DFT results

LCBOP (force field) predicts that graphite (carbon) (P6_3/mmc) (remark: doubtful: it includes the strain energy of another functional's geometry) has an energy relative to the R-3m (form 1) structure of 0.010 meV/atom.

PET-MAD-S 1.6 (machine-learned potential) gives CaSi2 (I4/mmm) an energy relative to the R-3m (form 1) structure of 292.2 meV/atom.

rVV10 predicts that lead bromide (R-3m) (initial space group R-3m, form 2) has an energy relative to the R-3m (form 1) structure of -0.810 meV/atom.